Computed values

[DFT-r2SCAN] rhombohedral S7SeSn3Ti (R3m), chlorine incorporated on the sulfur sublattice (site 3 of 3), 1/14 substitution: lattice constant a = 7.484 Å, lattice constant c = 17.52 Å, mean distance from the doped site to its 3 nearest neighbours = 2.765 Å, change in volume per atom = 1.110 %
[DFT-r2SCAN] monoclinic SbSc6Se5 (C2/m): lattice constant a = 6.782 Å, lattice constant b = 11.73 Å, lattice constant c = 6.785 Å
[DFT-r2SCAN] triclinic BeCd3Te6Zn2 (P1), lithium incorporated on the zinc sublattice (site 1 of 2), 1/4 substitution: lattice constant a = 4.320 Å, lattice constant b = 7.315 Å, lattice constant c = 11.82 Å, mean distance from the doped site to its 4 nearest neighbours = 2.700 Å, change in volume per atom = -0.065 %
[r²SCAN+rVV10] monoclinic O4Sn3 (P21/c), gold incorporated on the tin sublattice (3-fold site), 1/12 substitution: lattice constant a = 7.635 Å, lattice constant b = 4.834 Å, lattice constant c = 5.800 Å, mean distance from the doped site to its 3 nearest neighbours = 2.395 Å, change in volume per atom = -5.348 %
[DFT-PBEsol] Hf3Fe8Sn (Cm), Cu substituting for Fe (site 2 of 4), 1 in 24: lattice constant a = 8.410 Å, lattice constant b = 4.857 Å, lattice constant c = 8.439 Å, mean distance from the doped site to its 6 nearest neighbours = 2.455 Å, change in volume per atom = -0.051 %
[DFT-r2SCAN] PtS (P42/m), B substituting for Pt (site 1 of 3), 1 in 16: lattice constant a = 6.415 Å, lattice constant c = 6.581 Å, mean distance from the doped site to its 4 nearest neighbours = 2.105 Å, change in volume per atom = -1.624 %
[DFT-r2SCAN] tetragonal As2Ni7Te (I4/mmm): lattice constant a = 3.831 Å, lattice constant c = 17.79 Å
[DFT-r2SCAN] monoclinic AgAl7Pt5Ru2 (Cm), silicon incorporated on the aluminum sublattice (site 4 of 7), 1/21 substitution: lattice constant a = 6.863 Å, lattice constant b = 3.990 Å, lattice constant c = 19.10 Å, mean distance from the doped site to its 10 nearest neighbours = 2.819 Å, change in volume per atom = 0.306 %